Calculated properties

SiS2-type BeBr2, neutral missing Br atom, 30 atoms/cell by PBE+D3(BJ) => mean outward displacement of first-shell atoms from the defect site 0.010 Å, displacement d_max of the most displaced host atom 0.342 Å